formula, space group, case, theory, remark, substitution energy E_sub [eV]
FeNiSnO4, Imma, "Bi-for-Fe substitution, 1 of 4 replaced", GGA-PBEsol, -, 1.10
KTaO3, Pm-3m, "Mo-for-Ta substitution, 1 of 8 replaced", r2SCAN meta-GGA, -, 4.08
Y2Ru3CoSi4, P-4m2, "Ir-for-Co substitution, 1 of 4 replaced", AM05, doubtful: it includes the strain energy of another functional's geometry, -0.88
ordered NbS0.5Se1.5, P-6m2, "Ta-for-Nb substitution (site 1 of 3), 1 of 12 replaced", r2SCAN+D3(BJ), -, 0.02
Hg3STe2, C2, "I substituting for Te, 1 in 8", MACE-MPA-0 (machine-learned potential), -, -0.45
ordered Mg2.5Zn0.5Ga, P63/mmc, "Au-for-Mg substitution (4-fold site), 1 of 30 replaced", rMS-RPBEl, doubtful: it includes the strain energy of another functional's geometry, -0.88
YScO2, R-3m, "vanadium-for-Sc substitution, 1 of 7 replaced", r2SCAN meta-GGA, doubtful, 2.06
Sn5Ge5Si2, Pm, "Bi-for-Ge substitution (next to 1 Ge and 3 Sn), 1 of 10 replaced", GGA-PBEsol, doubtful, 0.73
Sn2Ge2Si3, Cm, "B-for-Si substitution (site 4 of 6), 1 of 18 replaced", HSE06 hybrid DFT, doubtful: it includes the strain energy of another functional's geometry, 1.47
MnIr2Co, P4/mmm, "Fe-for-Mn substitution, 1 of 8 replaced", MACE-MPA-0 (machine-learned potential), -, 0.61
BiB2O4F, P32, "Zn-for-B substitution (next to 1 F and 3 O), 1 of 6 replaced", GGA-PBEsol, -, 5.12
Sc4Al3N7, C2/m, "Ge-for-Al substitution (site 1 of 2), 1 of 9 replaced", HSE06 hybrid DFT, doubtful: it includes the strain energy of another functional's geometry, 4.01
Ir7Co, Fm-3m, "Al-for-Co substitution, 1 of 4 replaced", GGA-PBEsol, -, -2.12
Nb4ZnAlC2, P-6m2, "W-for-Nb substitution (site 1 of 2), 1 of 16 replaced", r2SCAN meta-GGA, -, 1.12
Ca3Pd2Au7, C2/m, "Zr substituting for Ca (20-fold site), 1 in 9", r2SCAN meta-GGA, -, 1.93
YScIn6, P4/mmm, "Cd-for-In substitution (next to 8 In and 4 Y), 1 of 24 replaced", GGA-PBEsol, -, 0.10
TiSi2, P3212, "Zn-for-Si substitution, 1 of 18 replaced", r2SCAN meta-GGA, -, 1.33
HgZnTe2, P1, "Bi substituting for Zn (site 1 of 3), 1 in 6", HSE06 hybrid DFT, doubtful: it includes the strain energy of another functional's geometry, 2.46
ordered In0.75Al0.25Sb, I-42m, "Hg-for-In substitution (site 2 of 2), 1 of 12 replaced", GGA-PBEsol, -, 0.64
CuTi2Sb3, P-4m2, "Sn-for-Sb substitution (5-fold site), 1 of 12 replaced", vdW-DF2, doubtful: it includes the strain energy of another functional's geometry, 0.50
Mg2Ga, P63/mmc, "In-for-Mg substitution, 1 of 36 replaced", MACE-MPA-0 (machine-learned potential), -, -0.04
ordered Ge0.75Si0.25, Pmc21, "Al-for-Ge substitution (site 3 of 3), 1 of 24 replaced", vdW-DF-cx, doubtful: it includes the strain energy of another functional's geometry, 0.39
Pd2Cu3Ga8, Cmmm, "Zn-for-Ga substitution (next to 4 Cu, 4 Ga and 2 Pd), 1 of 16 replaced", HSE06 hybrid DFT, -, 0.03
Sr2Au3Sn4Ge, C222, "Pt-for-Au substitution (5-fold site), 1 of 9 replaced", GGA-PBEsol, -, -0.72